* Al8Cu4Pr (space group I4/mmm): r2SCAN ε′(633 nm) -2.7, ε″(633 nm) 32
* AgB6Ba7O18 (space group P-1): r2SCAN average electron effective mass 8.10 m₀
* Al5Ga3 (space group Fmmm): r2SCAN R at λ = 450 nm 93 %, R at λ = 550 nm 92 %, R at λ = 633 nm 92 %, R at λ = 650 nm 91 %
* IrO6SrTe (space group P-31c): r2SCAN valence-band separation E_v1 − E_v2 within the VBM spin channel 0.16 eV
* CuGaLa6 (space group I4/mmm): r2SCAN ω_p 2.82 eV, Fermi-surface rms average of v_F 3.05 ×10⁵ m/s, ρ_0λ product 20.4 ×10⁻¹⁶ Ω m², smallest intraband plasma frequency 2.05 eV, maximum plasma frequency 3.14 eV, product of resistivity and electron mean free path along the most favourable axis 17.2 ×10⁻¹⁶ Ω m²
* Mn4TaZn (space group F-43m): r2SCAN DOS at E_F with SOC 0.53 per eV per atom, binding energy per atom relative to free atoms (SOC included) 3.59 eV/atom
* Cl6CsRe (space group C2/c): r²SCAN+rVV10 avg. Bader vol. (Cs) 34.7 Å3, avg. Bader vol. (Re) 12.4 Å3, avg. Bader vol. (Cl) 28.1 Å3
* CaY2Al2 (space group P4/mbm): r2SCAN ε′(633 nm) -7.0, ε″(633 nm) 13